First-principles data

## interstitial H near the Si₃N₄/Al₀.₂₅Ga₀.₇₅N interfaces on both polar faces, 1.2 Å into the Al0.25Ga0.75N from interface 1, the metal face, (0001), of Al0.25Ga0.75N against Si3N4, bonded to 1 N at charge +1, bonded to 2 Al + 1 Ga at charge -1
r²SCAN results
remark: one site in one model; its depth differs with its charge; the same calculation in HSE06 missed its lab check
trap energy ET − EV for the +1/-1 transition, with respect to the Al₀.₂₅Ga₀.₇₅N valence band: 2.42 eV

## Ga DB backed by three N atoms near the Al₀.₂₅Ga₀.₇₅N(0001)/Al₂O₃ interface, 0.8 Å inside Al₀.₂₅Ga₀.₇₅N from interface 1, Al₂O₃/Al₀.₂₅Ga₀.₇₅N on the (0001) Ga face
HISS results
remark: one site in one model; the same calculation in HSE06 failed its lab check on Si and SiC
trap energy ET − EV for the +1/0 transition, with respect to the Al₀.₂₅Ga₀.₇₅N valence band: 3.48 eV
trap energy ET − EV for the 0/-1 transition, with respect to the Al₀.₂₅Ga₀.₇₅N valence band: 3.99 eV